Computed values

[r2SCAN meta-GGA] amorphous Ga-Zn-O with Ga:Zn = 1:5, Zn atom (bonded to 4 O; 2.39 Å from the defect) at interstitial H (charge -1; as a hydroxyl; nearest metals Zn at 2.2 Å, Zn at 2.4 Å, Zn at 2.4 Å, Zn at 2.4 Å and Zn at 2.8 Å) (remark: such values missed their lab check; a learned potential made the glass; it may ionize in a larger cell; metals trap two of the electrons, and in HSE06 such forms are almost never as stable as charge +1; includes a lasting rearrangement of the glass): ⁶⁷Zn quadrupole coupling C_Q (eQV_zz/h) = -20.6 MHz, asymmetry parameter η of the electric field gradient tensor = 0.58